With GGA-PBE, we obtain for RhCo4 (Immm) a density of states within about 0.4 eV of the Fermi energy of 1.259 states/eV per atom, a near-EF spin polarization of -37.98 % and a max. atomic spin moment ms of 1.744 μB.